Crystal, Symmetry, Case, Method, Remark, Result
GeY₂Sb₂Te₇, P3m1, -, LDA, -, calculated band gap 0.52 eV
lithium hexafluoroplatinate(IV), P4₂/mnm, +2% biaxial strain parallel to (001), mBJ, -, calculated minimum direct band gap 3.962 eV
HfSi2Ge3, I-4m2, -, PBEsol, -, electronic density of states near the Fermi level (within about 0.2 eV) 0.384 states/eV per atom
LaGdO3, P3m1, -, r2SCAN, -, hole eff. mass (directional harmonic avg.) 1.293 m_e; highest spin magnetic moment among all atomic sites 6.754 μB
MgZnO₂, Pmn2₁, +3% uniaxial deformation along [010], PBE, -, volume per atom 12.9 Å³/atom
NbMo₂N₃, P6₃/mmc, -, r2SCAN, -, electronic density of states near the Fermi level (within about 0.4 eV) 0.434 states/eV per atom; ΔE vs. P3̄m1 order 2.193 meV per atom
Mg₄SnSiO₈, C2/m, -, PBE, -, lowest optical phonon frequency at Γ (imaginary shown as negative) 145.2 cm⁻¹; average high-frequency dielectric constant 3.311; mean long-wavelength refractive index 1.819
CrMoC, I4̄m2, -, PBEsol, -, electronic density of states near the Fermi level (within about 0.2 eV) 0.680 states/eV per atom
rubidium auride, Pm3̄m, -, PET-OMAD-S (machine-learned potential), without LO-TO splitting, highest optical phonon frequency at Γ 73 cm⁻¹
LiPSe2, Cc, -, PBEsol, -, lowest optical phonon frequency at Γ (imaginary shown as negative) 73.56 cm⁻¹
W₂TeO₉, P4/mmm, -1% biaxial strain parallel to (001), r2SCAN, -, "strain energy 6.351 meV per atom; average in-plane normal stress (+ tensile, − compressive) -7.207 GPa"
copper gallium oxide, R3m, -, MACE-MPA-0 (machine-learned potential), -, VRH shear modulus G 24.98 GPa; polycrystalline Young's modulus (Hill) 68.99 GPa; second-order elastic constant C11 188.2 GPa; second-order elastic constant C12 128.9 GPa; second-order elastic constant C13 63.67 GPa; second-order elastic constant C33 89.74 GPa